First-principles data

[r²SCAN] Ga₉Ir₂Sr in P6/mmm, #191 (remark: metallic, and in good metals electrons carry most of the heat): Pugh's ductility index (B/G) = 1.93, speed of longitudinal sound waves = 4.32 km s⁻¹, shear wave velocity = 2.39 km s⁻¹, average sound velocity = 2.66 km s⁻¹, Debye temperature = 298 K, κ_L,min = 0.72 W m⁻¹ K⁻¹
[r²SCAN] P₅V₂ in Pnma, #62: electronic density of states at the Fermi level N(E_F) = 0.39 per eV per atom
[r²SCAN] AgGaZn₆ in R3̄, #148: color coordinate L* = 92, redness (a*) = -1, yellowness (b*) = -1, CIELAB chroma C* = 1
[r²SCAN] GeRuSe in Pmn2₁, #31: average electron effective mass = 0.83 mₑ
[r²SCAN] Th₂Tl in I4/mcm, #140: shear elastic modulus = 28.2 GPa, Young's modulus E = 74.6 GPa, Poisson's ratio ν = 0.32, volumetric mass density = 11.8 g/cm³, bulk modulus (K) = 70.4 GPa, universal elastic anisotropy index = 0.25
[r²SCAN] Fe₄NbNi in F4̄3m, #216: formation energy = 0.0 eV atom⁻¹
[r²SCAN+rVV10] S₆Sc₂Tl₂U in C2/m, #12: energy separation to the next valence band of the same spin = 0.01 eV
[r²SCAN] Au₄CuZn₄ in I4/mmm, #139: V_zz(Cu) = 2.99 ×10²¹ V/m², η of the EFG at Cu = 0.00, absolute value of eQV_zz/h at the copper nucleus = 15.9 MHz, highest ν_NQR(Cu) = 7.94 MHz, V_zz(Zn) = 2.37 ×10²¹ V/m², η of the EFG at Zn = 0.12
[r²SCAN+U] BaFeO₆Pu in P3̄1c, #163: spontaneous magnetization = 0.49 T
[GW (G₀W₀@r²SCAN)] NaS₂Tm in R3̄m, #166 (remark: 4f levels left out): theoretical min. direct gap = 5.07 eV, spectral weight of the quasiparticle peak at the VBM = 0.78, QP weight at the CBM = 0.81
[r²SCAN+U shifted to the HSE06 gap] Ba3CrTa2O9 in C2/m: RI at 589 nm (vibration direction 40° from a) = 2.15, 589 nm refractive index for polarization 51° off the c-axis = 2.18, refractive index at 589 nm in a direction 29° from the b axis = 2.19
[r²SCAN+U] F₅Li₄MnO in C2/m, #12: hole mass along an axis tilted 10° from [101] = 3.8 mₑ, effective hole mass parallel to b = 5.1 mₑ, hole mass along an axis tilted 17° from [101̄] = 14 mₑ